DFT results

## amorphous In3GaZn2O8 capped with amorphous Al2O3, In atom (bonded to 5 O at 2.06 to 2.31 Å and 1 F at 2.27 Å; bonded to the added F; 6.6 Å into the amorphous In3GaZn2O8 from the interface) at an O vacancy with added 2 F (charge 0; 6.6 Å into the amorphous In3GaZn2O8 from the interface) in a stack
HSE06 results
remark: one small model of the interface; includes a wider rearrangement of the stack
ground-state intrinsic atomic orbital (IAO) charge on the indium atom: 1.19 e

## amorphous Al2O3 on amorphous InGaZn4O7, In atom (bonded to 4 O at 2.05 to 2.17 Å; 5.0 Å into the amorphous InGaZn4O7 from the interface) in a stack
HSE06 results
remark: one small model of the interface
ground-state intrinsic atomic orbital (IAO) charge on the indium atom: 1.10 e

## Al2O3 on arsenic-terminated (001) In0.5Ga0.5As, In atom (bonded to 1 O at 2.25 Å and 3 As at 2.59 to 2.65 Å; bonded to the added O; 5.5 Å into the In0.5Ga0.5As from the interface) at O on As's site with added H (charge 0; 4.4 Å into the In0.5Ga0.5As from the interface) in a stack
HSE06 results
remark: one small model of the interface; the alloy is an ordered stand-in
ground-state intrinsic atomic orbital (IAO) charge on the indium atom: 0.47 e

## amorphous SiO2 on amorphous InGaZnO4, In atom (bonded to 5 O at 1.98 to 2.43 Å; 3.3 Å from the defect's centre; 0.7 Å into the amorphous SiO2 from the interface) at an O vacancy (charge 0; 1.3 Å into the amorphous InGaZnO4 from the interface) in a stack
HSE06 results
remark: one small model of the interface; includes a wider rearrangement of the stack
ground-state intrinsic atomic orbital (IAO) charge on the indium atom: 1.33 e

## amorphous In2O3 capped with amorphous HfO2, In atom (bonded to 5 O at 2.12 to 2.27 Å; 5.0 Å into the amorphous In2O3 from the interface) in a stack
HSE06 results
remark: one small model of the interface
ground-state intrinsic atomic orbital (IAO) charge on the indium atom: 1.23 e

## Al2O3 on indium-terminated (001) InP, In atom (bonded to 3 O at 2.05 to 2.37 Å and 2 P at 2.61 to 2.82 Å; 0.2 Å into the InP from the interface) in a stack
HSE06 results
remark: one small model of the interface
ground-state intrinsic atomic orbital (IAO) charge on the indium atom: 1.00 e

## amorphous InGaZn4O7 capped with amorphous HfO2, In atom (bonded to 6 O at 2.14 to 2.38 Å; 4.6 Å into the amorphous InGaZn4O7 from the interface) in a stack
HSE06 results
remark: one small model of the interface
ground-state intrinsic atomic orbital (IAO) charge on the indium atom: 1.08 e